First-principles data

Task: estimate the HSE result for VNb2Hf2N5 (P3m1).
Answer: density of electronic states g(E) within roughly 0.2 eV on either side of the Fermi level 0.270 states/eV per atom

Q: What does vdW-DF-cx give for InWO4 (Cmmm)?
A: The atomic volume is 12.3 A^3/atom.